Simulation summary

Compound	Space group	Method	Remark	Formation energy from the elements [eV per atom]	experiment
Cd3PAs	No. 67	PET-MAD-S 1.6 (machine-learned potential)	-	0.03	-
LaPb2TaO6	No. 148	GGA-PBE	-	-2.31	-
GeZnO2	P4/nmm	GGA-PBE	doubtful: it includes the strain energy of another functional's geometry	-1.02	-
ordered Mg0.75Zn0.25O	No. 166	WC	-	-2.63	-
Nb3WC2	No. 8	GGA-PBE	doubtful: it includes the strain energy of another functional's geometry	-0.47	-
ZrVN2	P-6m2	PET-OMAD-S (machine-learned potential)	-	-1.35	-
Li2SbNbO6	No. 148	r²SCAN	-	-2.30	-
MgSiN2	P3m1	MACE-MPA-0 (machine-learned potential)	-	-0.88	-
ordered Ta0.25Nb0.75S1.75Te0.25	No. 8	r2SCAN+D3(BJ)	-	-1.17	-
ordered Mg0.5Zn0.5O	No. 26	MACE-MPA-0 (machine-learned potential)	-	-2.18	-
Gd2SiMoO8	No. 82	GGA-PBEsol	-	-3.00	-
TaWN2	P3m1	r²SCAN	doubtful: it includes the strain energy of another functional's geometry	-0.46	-
MgAuP	No. 189	DFT-LDA	-	-0.34	-
Pb3GeSn2	Imm2	SevenNet-0 (machine-learned potential)	doubtful: it relaxed to a cell whose proportions differ from the given one's by over 8%	0.17	-
ordered Sc0.5Al0.5BN2	No. 156	DFT-LDA	-	-1.19	-
GaTe	F-43m	rev-vdW-DF2	-	-0.02	GaTe (C2/m): formation enthalpy = -78 kJ/mol (298 K, calorimetry)